Simulation summary

- Zn$_3$V$_3$N [Fd$\bar{3}$m], (311) surface plane: r²SCAN surface energy 2.1 J/m²
- CoNi2Bi2S2 [C2/m], (010) surface, slab: large: RPBE adsorption energy of O by RPBE 1.077 eV
- HgPdPr$_4$ [F$\bar{4}$3m]: r²SCAN+rVV10 elongation of the equilibrium shape 1, flatness of the equilibrium shape 1, mean surface energy of the equilibrium shape 1.14 J/m², formation energy of a 5 nm particle -0.225 eV per atom, sphericity of the equilibrium shape 0.99, share of the equilibrium shape on {100} 2.1 %
- Bi$_2$Au$_2$Ca$_3$ [Immm], (112) surface plane: r²SCAN+rVV10 surface energy 0.5 J/m²
- AlInO$_2$ [Pbca], (010) surface plane: r²SCAN surface energy 0.7 J/m²
- HfMg$_2$O$_4$ [C2/m], (100) surface plane: r²SCAN surface energy 0.8 J/m²
- Y3InC [Pm-3m]: r²SCAN+rVV10 shear modulus 71 GPa, Young's modulus 167 GPa
- Cd4TeS3 [I-42m]: r²SCAN+rVV10 magnetic moment 0.0 μB per atom
- MnW$_{15}$B$_{16}$ [C2]: r²SCAN largest atomic moment 2.88 μB, magnetisation 0.00 T, size of the spin polarisation at Fermi level 0.00 %, lead of parallel spins over the best other order -6 meV per magnetic atom
- Ni2HTeO6 [P1]: r²SCAN largest atomic moment 1.65 μB, magnetisation 0.00 T, lead of parallel spins over the best other order -4 meV per magnetic atom
- SnLa$_3$ [Pm$\bar{3}$m], (111) surface plane: r²SCAN work function 3.1 eV
- Sn$_3$Co$_2$La$_9$ [P$\bar{3}$m1]: r²SCAN mean energy of a set of vacancies 0.97 eV